Calculated properties

When the (211) surface plane of Ca3ZnO (calcium zinc oxide) (space group Pm-3m, No. 221) is calculated with r²SCAN, the work function is 2.8 eV.

We ran r²SCAN on the (100) surface plane of Nb4NiGa intermetallic (space group P4/mcc, No. 124) (spin polarization neglected) and found that its work function is 4.2 eV.

We ran r²SCAN on the (131) surface plane of ThAuAl2 intermetallic (space group Cmcm, No. 63) and found that its work function is 3.9 eV.

When the (11-21) surface plane of LuPt2Cu3 intermetallic (space group P6/mmm, No. 191) is calculated with r2SCAN+rVV10, the work function is 4.5 eV.

When the (011) surface of WNi3 (space group Pmmn) (no spin) is calculated with r2SCAN+rVV10, the work function is 5.1 eV.

When the (114) surface plane of Pt4Cu3Sb (platinum copper antimonide) (space group I4/mmm, No. 139) is calculated with r²SCAN, the work function is 5.0 eV.

When the (211) surface plane of Ti2NbGe2 (titanium niobium germanide) (space group P4/mbm, No. 127) is calculated with r²SCAN, the work function is 4.2 eV.

We ran r²SCAN on the (02-21) surface of Co3Ge2 (space group R-3m) and found that its work function is 4.6 eV.

We ran r2SCAN+rVV10 on the (10-10) surface of RaMo3Te3 (space group P63/m) and found that its work function is 2.7 eV.

When the (011) surface of NiPd3Si4 (space group P21/m) (no spin) is calculated with r²SCAN, the work function is 4.8 eV.

When the (321) surface plane of ScNb2Al4 intermetallic (space group I4/mmm, No. 139) is calculated with r²SCAN, the work function is 4.1 eV.

When the (210) surface plane of In2SbSe (space group P4/mmm, No. 123) is calculated with RPBE, the work function is 4.3 eV.